Within DFT-r2SCAN, ThP in Fm-3m, no. 225 is found to have a (1/ρ)(dρ/dT) at 300 K of 0.36 % per K, a resistivity ρ at T = 77 K of 2.3 μΩ cm, a 300 K resistivity of a 8 nm line along the most conductive of the three axes of 24 μΩ cm, an electronic mean free path λ at T = 300 K weighted by contribution to the current of 8.6 nm, a Drude lifetime τD at T = 300 K of 11 fs and an electronic thermal conductivity LσT at 300 K (Wiedemann–Franz) of 52 W m⁻¹ K⁻¹.
N-type carriers in TeO2 in Fdd2, no. 43 was studied in r²SCAN+SOC, where its 600 K Seebeck coefficient when doped to 1e+18 carriers per cubic centimeter equals -567 μV/K, its 600 K Seebeck coefficient when doped to 1e+19 carriers per cubic centimeter equals -371 μV/K, its 600 K Seebeck coefficient when doped to 1e+20 carriers per cubic centimeter equals -198 μV/K and its 600 K Seebeck coefficient when doped to 1e+21 carriers per cubic centimeter equals -106 μV/K.